Simulation summary

r2SCAN+rVV10 run on adsorbed CO on amorphous InGaZnO4 at an OH coverage of 6.9 groups per nm², adsorbed as the whole molecule, 0.86 per square nanometre (remark: one small patch, and a learned potential made the glass; the surface is metastable, as it has a lower form; at best metastable, as a reacted form is lower in r2SCAN+rVV10; a bond of the surface opens) finished: shortest bond from adsorbate C to surface Ga = 2.00 Å, shortest bond from adsorbate C to surface O = 1.36 Å, largest change in C-O bond length on adsorption = 0.076 Å